Computed values

## B33 ZrPd
r2SCAN meta-GGA results
theoretical E<sub>g</sub>: 0.00 eV